Computed values

| Crystal | Symmetry | Case | Theory | Mean atomic volume [Å³ per atom] |
|---|---|---|---|---|
| tetragonal SrAuAl$_{2}$Ge | I4mm | at p = 1 GPa | PET-MAD-S 1.6 (machine-learned potential) | 20.7 |
| trigonal HgZn$_{5}$S$_{5}$Se | P3m1 | -2.4% uniaxial deformation along [0001] | HSE06 hybrid DFT | 21.2 |